With LDA, we obtain for a (101̄0)-oriented ZrAuIn surface in P6̄2m (d_slab = 6.2 Å) (remark: doubtful: it includes the strain energy of another functional's geometry) a specific surface energy of 1.90 J/m^2.
With HSE06, we obtain for a (112̄0)-oriented Co₃NiCu₂ surface in P6̄m2 (d_slab = 3.7 Å) (remark: doubtful: it includes the strain energy of another functional's geometry) a specific surface energy of 1.51 J/m^2.
With HSE06, we obtain for a (110)-oriented Zr₈Sn surface in I4/mmm (d_slab = 6.8 Å) (remark: doubtful: it includes the strain energy of another functional's geometry) a specific surface energy of 1.77 J/m^2.
Calculations on a (110)-oriented TiV₂Mo surface in F4̄3m (d_slab = 8.6 Å) with mBEEF (remark: doubtful: it includes the strain energy of another functional's geometry) yield a specific surface energy of 2.27 J/m^2.